Computed values

Formula & Symmetry & Case & Theory & Remark & Result \\
\hline
hafnium zirconate & No. 7 & tantalum-magnesium pair (Ta_{Hf}–Mg_{Hf}), polar orthorhombic phase, Hf and Zr in alternate (001) planes, charge -2, spin 1/2, about C1 symmetry, nucleus: Mg with 6 O at 2.07 to 2.30 Å, part of the defect, 3.59 Å from the atom with the most spin & r2SCAN on HSE06 geometries & the sign means little, as η is near 1 & quadrupole coupling eQVzz/h of ²⁵Mg -5.08 MHz \\
B1 magnesia & - & nitrogen-lithium pair (N_{O}–Li_{Mg}), charge +3, spin 1/2, about Cs symmetry, nucleus: Mg with 6 O at 2.03 to 2.42 Å, 3.23 Å from the atom with the most spin, mean of 2 alike & PBEsol on HSE06 geometries & - & quadrupole coupling eQVzz/h of ²⁵Mg 7.67 MHz; net spin on the atom (in its Voronoi cell) 0.002 electrons \\
hexagonal boron nitride & - & hydrogen-magnesium pair (H_{i}–Mg_{B}), at the measured lattice, charge +1, spin 1/2, about C1 symmetry, nucleus: Mg with 4 N at 1.96 to 2.12 Å and 1 H at 2.12 Å, part of the defect, 2.0 Å from the atom with the most spin & DD-PBE0 on HSE06 geometries & - & quadrupole coupling eQVzz/h of ²⁵Mg -12.0 MHz; net spin on the atom (in its Voronoi cell) 0.000 electrons \\